hybrid DFT (HSE06) predicts that a neutral Sc-on-La antisite in LaScAgGa [F-43m] (32-atom cell, from the pure elements) (remark: doubtful: it includes the strain energy of another functional's geometry) has a formation enthalpy of -0.12 eV.

DFT (PBEsol) predicts that a neutral missing nickel atom (next to 6 Fe and 6 Ni) in Fe3PtNi4 [R-3m] (supercell size: 32 atoms, reference: pure elements) has a formation enthalpy of 1.96 eV.